First-principles data

Task: estimate the rVV10 result for CF4 (C2/c) (remark: doubtful).
Answer: hole effective mass (harmonic mean over directions) 7.859 m0

Task: estimate the MGGAC result for ordered MgHf0.5Zr0.5N2 (P2/m, no. 10) (+2% biaxial strain in (001), no Poisson relaxation).
Answer: hole effective mass (harmonic mean over directions) 0.507 m0

Task: estimate the HSE06+D3(BJ) result for C2H6Hg (P21/c, no. 14) (remark: doubtful).
Answer: hole effective mass (harmonic mean over directions) 2.520 m0

Task: estimate the MS1 result for Pb2ZrSnO6 (Pmm2, no. 25).
Answer: hole effective mass (harmonic mean over directions) 1.016 m0

Q: What does MS2 give for YScInN3 (Imm2, no. 44) (+1.5% axial strain along [001] at fixed cross-section) (remark: doubtful)?
A: The hole effective mass (harmonic mean over directions) is 0.623 m0.

Q: What does r2SCAN meta-GGA give for RbLiPbF6 (P312, no. 149) (at the lattice parameters of RbLiGeF6) (remark: doubtful)?
A: The hole effective mass (harmonic mean over directions) is 7.261 m0.

Task: estimate the DFT (PBEsol) result for weberite-type La3NbO7 (Pnma, no. 62) ((100) in-plane biaxial strain of +2.4%).
Answer: hole effective mass (harmonic mean over directions) 2.872 m0, strain energy per atom 10.40 meV per atom and mean in-plane stress σ_∥ (positive = tensile) 4.635 GPa

Task: estimate the GLLB-SC result for Ne (Im-3m, no. 229) ((001) in-plane biaxial strain of +2%) (remark: doubtful).
Answer: hole effective mass (harmonic mean over directions) 7.850 m0

Q: What does r2SCAN+D3(BJ) give for LiNb13O33 (C2/m) (+1.5% shear strain between [100] and [010]) (remark: doubtful: the cells may differ in a second way, such as a distortion that only some of them made, so their differences needn't come from the stated change)?
A: The hole effective mass (harmonic mean over directions) is 7.733 m0 and the strain energy per atom is 0.130 meV per atom.

Q: What does r2SCAN+D3(BJ) give for C2H10N2OSe3W (P21/c)?
A: The hole effective mass (harmonic mean over directions) is 3.246 m0.

Q: What does SCAN give for Pb3Mg2S4Se (R3m, no. 160)?
A: The hole effective mass (harmonic mean over directions) is 0.227 m0.

Q: What does DFT (PBEsol) give for CdCN2 (R-3m, no. 166) ((0001) in-plane biaxial strain of -2.4%) (remark: doubtful)?
A: The hole effective mass (harmonic mean over directions) is 0.800 m0.

Q: What does r2SCAN+D3(BJ) give for C6H2Cl2O4 (P21/c, no. 14)?
A: The hole effective mass (harmonic mean over directions) is 2.896 m0.

Task: estimate the GFN1-xTB (tight binding) result for a 2D sheet of ordered W0.5Mo0.5S1.5Se0.5 (-1% in-plane uniaxial strain perpendicular to the shortest lattice vector) (remark: doubtful).
Answer: hole effective mass (harmonic mean over directions) 0.845 m0

Task: estimate the r2SCAN+D3(BJ) result for InAlPAs (P3m1) (+3% uniaxial strain along [1-100], other dimensions held).
Answer: hole effective mass (harmonic mean over directions) 0.232 m0, strain energy per atom 8.138 meV per atom and σ (uniaxial, tension positive) 3.628 GPa

Q: What does GAM give for BaPbCl4 (P4/mmm, no. 123)?
A: The hole effective mass (harmonic mean over directions) is 1.773 m0, the elastic constant C11 is 47.29 GPa, the elastic constant C12 is 31.05 GPa, the elastic constant C13 is 20.68 GPa and the elastic constant C33 is 59.06 GPa.

Q: What does HSE06 hybrid DFT give for RaAs2O6 (P-31m) (+1.6% uniaxial strain along [1-100]) (remark: doubtful)?
A: The hole effective mass (harmonic mean over directions) is 1.867 m0.

Q: What does GFN1-xTB (tight binding) give for WSSe (Pm) (+0.75% uniaxial strain along [001]) (remark: doubtful: it relaxed to a cell whose proportions differ from the given one's by over 8%)?
A: The hole effective mass (harmonic mean over directions) is 0.763 m0, the strain energy per atom is 0.236 meV per atom and the σ (uniaxial, tension positive) is 0.569 GPa.

Q: What does r2SCAN meta-GGA give for Cs2UO2Cl4 (C2/m, no. 12) ((001) in-plane biaxial strain of +1.5%) (remark: doubtful)?
A: The hole effective mass (harmonic mean over directions) is 5.930 m0.

Q: What does DFT (PBEsol) give for CaGa2Se2Te2 (Cccm, no. 66) ((001) in-plane biaxial strain of +2.4%)?
A: The hole effective mass (harmonic mean over directions) is 0.539 m0, the strain energy per atom is 7.739 meV per atom and the mean in-plane stress σ_∥ (positive = tensile) is 1.804 GPa.

Task: estimate the r2SCAN+D3(BJ) result for PoPBr (P3m1, no. 156).
Answer: hole effective mass (harmonic mean over directions) 0.186 m0, shear modulus (VRH average) 21.91 GPa, isotropic Young's modulus in the Voigt–Reuss–Hill (VRH) scheme 52.65 GPa, elastic constant C11 81.57 GPa and elastic constant C12 21.94 GPa

Q: What does DFT (PBEsol) give for Mg3CdZn2Se6 (Cm, no. 8)?
A: The hole effective mass (harmonic mean over directions) is 0.410 m0.

Q: What does DFT (PBEsol) give for Pb3MgSe4 (R-3m, no. 166) (uniaxial strain ε = +1.5% along [1-100]) (remark: doubtful: the gap is so narrow that the bands may be inverted)?
A: The hole effective mass (harmonic mean over directions) is 0.127 m0.

Task: estimate the optB86b-vdW result for PbSnS2 (Amm2, no. 38) (at the lattice parameters of PbSnSe2) (remark: doubtful).
Answer: hole effective mass (harmonic mean over directions) 0.345 m0

Task: estimate the DFT (PBEsol) result for hexagonal Gd2O3 ((11-20) in-plane biaxial strain of -0.8%).
Answer: hole effective mass (harmonic mean over directions) 1.014 m0, maximum site-projected spin moment 6.777 μ_B, strain energy per atom 1.173 meV per atom and mean in-plane stress σ_∥ (positive = tensile) -1.508 GPa

Task: estimate the HSE06 hybrid DFT result for CuV2O6 (P-1) (remark: doubtful).
Answer: hole effective mass (harmonic mean over directions) 2.767 m0

Task: estimate the DFT-LDA result for SnSc2Se4 (R-3m).
Answer: hole effective mass (harmonic mean over directions) 0.564 m0

Task: estimate the r2SCAN+rVV10 result for XeF2 (I4/mmm, no. 139) (uniaxial strain ε = +1.5% along [001]).
Answer: hole effective mass (harmonic mean over directions) 1.896 m0

Task: estimate the r2SCAN+rVV10 result for C10H12N2 (P21/c) (at 1.5 GPa).
Answer: hole effective mass (harmonic mean over directions) 1.523 m0

Task: estimate the mTASK result for CH6BF4N3 (R3m, no. 160) (under an applied pressure of 1 GPa) (remark: doubtful).
Answer: hole effective mass (harmonic mean over directions) 4.625 m0

Task: estimate the TM result for InAl2P3 (C2/m, no. 12) (remark: doubtful).
Answer: hole effective mass (harmonic mean over directions) 0.367 m0

Q: What does r2SCAN meta-GGA give for Zn2SnSiAs4 (I-42m)?
A: The hole effective mass (harmonic mean over directions) is 0.106 m0.